Calculated properties

Compound & Space group & Case & Theory & Remark & Magnetic moment [μB per atom] \\
\hline
ClEu2H3 & P-3m1, No. 164 & ε_biax = +2.4% in the (0001) plane & LDA+U & - & 2.33 \\
Pt2PuSi2 & P4/nmm, No. 129 & - & PBEsol+SOC & not the ground state & 0.95 \\